* WNi8 (I4/mmm): r2SCAN elastic modulus C33 321.1 GPa, elastic modulus C44 145.1 GPa, ν (Hill average) 0.323, longitudinal sound velocity v_l (polycrystalline) 5.835 km/s, polycrystalline transverse sound velocity 2.984 km/s, elastic Debye temperature θ_D 448.4 K
* HfZr7C4O (R3m): PBEsol elastic modulus C33 269.2 GPa, elastic modulus C44 67.82 GPa, ν (Hill average) 0.263, longitudinal sound velocity v_l (polycrystalline) 6.182 km/s, polycrystalline transverse sound velocity 3.506 km/s, elastic Debye temperature θ_D 468.2 K
* W4Mo3 (R-3m): PBEsol elastic modulus C33 485.5 GPa, elastic modulus C44 157.2 GPa, ν (Hill average) 0.293, longitudinal sound velocity v_l (polycrystalline) 5.662 km/s, polycrystalline transverse sound velocity 3.061 km/s, elastic Debye temperature θ_D 407.6 K
* ordered Mg0.25Zn0.75Ni (P4/mmm): r2SCAN elastic modulus C33 170.8 GPa, elastic modulus C44 115.4 GPa, ν (Hill average) 0.302, longitudinal sound velocity v_l (polycrystalline) 5.476 km/s, polycrystalline transverse sound velocity 2.914 km/s, elastic Debye temperature θ_D 423.6 K
* TaPt4Se8Te2 (P3m1): r²SCAN+D3(BJ) elastic modulus C33 24.38 GPa, elastic modulus C44 18.60 GPa, ν (Hill average) 0.240
* AlB2NSb2 (P3m1): HSE06 elastic modulus C33 281.5 GPa, elastic modulus C44 59.88 GPa, ν (Hill average) 0.221, longitudinal sound velocity v_l (polycrystalline) 6.448 km/s, polycrystalline transverse sound velocity 3.858 km/s, elastic Debye temperature θ_D 508.1 K
* Ta3MoC4 (R-3m): PBEsol elastic modulus C33 574.6 GPa, elastic modulus C44 268.4 GPa, ν (Hill average) 0.240, longitudinal sound velocity v_l (polycrystalline) 6.935 km/s, polycrystalline transverse sound velocity 4.056 km/s, elastic Debye temperature θ_D 606.9 K
* SrZn4Ge3 (P4/mmm): r2SCAN elastic modulus C33 102.6 GPa, elastic modulus C44 42.06 GPa, ν (Hill average) 0.304, longitudinal sound velocity v_l (polycrystalline) 4.207 km/s, polycrystalline transverse sound velocity 2.233 km/s, elastic Debye temperature θ_D 277.2 K